Simulation summary

According to r2SCAN+rVV10, Lu2MgTe4(111) surface (space group Fd-3m, No. 227) has a surface energy per unit area of 0.7 J/m^2.

According to r²SCAN, NiRhP(101) surface (space group P4/nmm, No. 129) (no spin) has a surface energy per unit area of 1.8 J/m^2.

According to r2SCAN+rVV10, Na2SnBi(211) surface (space group P4/mmm, No. 123) has a surface energy per unit area of 0.4 J/m^2.

At the r²SCAN level, BaPt2P3(10-1) surface (space group P2_1/c, No. 14) (remark: may be polar) shows a surface energy per unit area of 1.1 J/m^2.

According to r²SCAN, PdP2(100) surface (space group C2/c, No. 15) has a surface energy per unit area of 1.1 J/m^2.

At the r2SCAN+rVV10 level, Mg3Pt5(110) surface (space group Cmmm, No. 65) shows a surface energy per unit area of 2.0 J/m^2.

At the r²SCAN level, the (201) surface of SrCaMg(BO3)2 (space group Cm) shows a surface energy per unit area of 1.0 J/m^2.

At the PBEsol level, V6Si5(141) surface (space group Ibam, No. 72) shows a surface energy per unit area of 2.6 J/m^2.